Calculated properties

compound & case & theory & remark & isotropic ¹¹B hyperfine coupling constant [MHz] & ¹¹B anisotropic hyperfine constant b (A∥ = a + 2b) [MHz] \\
\hline
hexagonal boron nitride & Si–vacancy complex (Si$_{\mathrm{B}}$–v$_{\mathrm{N}}$), at the measured lattice, charge +1, spin 1/2, about C2 symmetry, nucleus: B with 3 N at 1.43 to 1.44 Å, 2.45 Å from the atom with the most spin, mean of 2 alike & HSE06 & in a test radical the isotropic part was over 25% off the all-electron value & 13.7 & 1.81 \\